| crystal | symmetry | method | least principal strain coefficient in a field along the polar axis [pC/N] | largest coupling of a shear thickness vibration [%] | largest transverse coefficient e31,f of a clamped film [C/m²] | largest harvesting figure e31,f²/ε [GPa] |
|---|---|---|---|---|---|---|
| Al2InN3 | Cmc2_1, No. 36 | DFT-PBEsol | -3.0 | 7.1 | 1.14 | 11.8 |
| TaMg2N3 | Cmc2_1, No. 36 | DFT (r2SCAN) | -11.1 | 21.8 | 1.74 | 27.5 |
| LiNbO3-type zinc metastannate | - | DFT-PBEsol | 0.5 | 2.1 | 0.54 | 1.5 |